DFT results

| Crystal | Symmetry | Method | Result |
|---|---|---|---|
| hexagonal YCsSe2 | P6_3/mmc | r²SCAN+rVV10 | volume 31.9 Å³/atom |
| monoclinic U2C2S | C2/c | DFT-r2SCAN | sizes of spin moments (with spin-orbit coupling, U) 1.54 μB |
| hexagonal RuTi6Si2 | P-62m | DFT-r2SCAN | states at the Fermi level 0.92 per eV per atom |
| tetragonal Nb2YSi2 | I4/mmm | DFT-r2SCAN | states at the Fermi level 0.33 per eV per atom |